Calculated properties

In$_{2}$NaCsBr$_{4}$ (P2/m) / MACE-MPA-0 (machine-learned potential) / shear modulus (Hill average) 5.37 GPa / Young's modulus (Hill average) 14.29 GPa / Poisson's ratio (Hill average) 0.330 / longitudinal speed of sound in a polycrystal 2.395 km/s / transverse speed of sound in a polycrystal 1.206 km/s / elastic Debye temperature 118.1 K
ZnAuNb$_{4}$C$_{2}$ (P$\bar{6}$m2) / PBEsol / bulk modulus 191 GPa